Compound  Symmetry  Functional  Remark  Result
trigonal InAlN2  P3m1  r2SCAN  -  mh* (harmonic average over directions) 0.492 mₑ
SrCaNb2O6  P4/mmm  PBE  doubtful: it includes the strain energy of another functional's geometry  formation energy -2.76 eV/atom